Q: What does r2SCAN+rVV10 give for the interface between Au (111) and LiF (001)?
A: The equilibrium interface separation deq is 2.98 Å.

Task: estimate the r2SCAN+rVV10 result for the interface between Sb (0001) and ZrO2-terminated BaZrO₃ (001).
Answer: equilibrium interface separation deq 3.07 Å

Q: What does r2SCAN+rVV10 give for monolayer SnS on W(100) (remark: the sheet didn't stay whole)?
A: The interfacial separation d_int is 1.751 Å.

Q: What does r2SCAN+rVV10 give for the interface between Sn (100) and SnO (001)?
A: The equilibrium interface separation deq is 3.25 Å.

Q: What does r2SCAN+rVV10 give for single-layer SnSe in contact with Ru (11-20) (remark: the sheet didn't stay whole)?
A: The interfacial separation d_int is 1.139 Å.

Q: What does r2SCAN+rVV10 give for the interface between Au (001) and LaScO₃ (010)?
A: The equilibrium interface separation deq is 2.22 Å.

Task: estimate the r2SCAN+rVV10 result for the interface between NiAl (110) and KCl (001).
Answer: equilibrium interface separation deq 3.41 Å

Task: estimate the r2SCAN+rVV10 result for single-layer GeSe in contact with Pt (100) (remark: the sheet didn't stay whole).
Answer: interfacial separation d_int 1.875 Å

Task: estimate the r2SCAN+rVV10 result for the interface between Pb (001) and Sr-terminated SrVO₃ (001).
Answer: equilibrium interface separation deq 3.37 Å

Q: What does r2SCAN+rVV10 give for monolayer ZrSe3 on Bi(01-12) (remark: the sheet didn't stay whole)?
A: The interfacial separation d_int is 3.124 Å and the E_vac(with sheet) − E_vac(without sheet) is 1.317 eV.

Q: What does r2SCAN+rVV10 give for the interface between CuZn (110) and Sr-terminated SrVO₃ (001)?
A: The equilibrium interface separation deq is 3.17 Å.

Task: estimate the r2SCAN+rVV10 result for the interface between Al (001) and KBr (001).
Answer: equilibrium interface separation deq 3.22 Å

Task: estimate the r2SCAN+rVV10 result for the interface between Sn (100) and LaOCl (001).
Answer: equilibrium interface separation deq 3.18 Å

Q: What does r2SCAN+rVV10 give for the GeS/MoO₃ vdW heterojunction (remark: unreliable, as it has next to no gap)?
A: The interface spacing is 2.69 Å.

Task: estimate the r2SCAN+rVV10 result for the interface between Sn (100) and Sr-terminated SrHfO₃ (101).
Answer: equilibrium interface separation deq 3.07 Å

Task: estimate the r2SCAN+rVV10 result for the interface between Sn (100) and BiOCl (001).
Answer: equilibrium interface separation deq 3.29 Å